First-principles data

We ran r2SCAN+D3(BJ) on a sheet of SnSSe in Cm (2 layers) (remark: doubtful) and found that its mean electron effective mass is 0.34 m_e.

Measurements on ZrN (rock-salt, Fm-3m) find a formation enthalpy of -88 kcal/mol, or -1.91 eV/atom (298 K). When hexagonal ZrN (zirconium mononitride) in P6<sub>3</sub>/mmc is calculated with DFT (LDA), the formation energy is -2.16 eV/atom.

We ran DFT-r2SCAN on orthorhombic Cs1 F1 K1 O3 P1 in Pnma (remark: doubtful) and found that its hole mass (harmonic mean over directions) is 5.335 m_e.

When trigonal magnesium zinc oxide MgZnO<sub>2</sub> in P3m1 is calculated with PET-OMAD-S (machine-learned potential), the volume is 11.9 Å³/atom.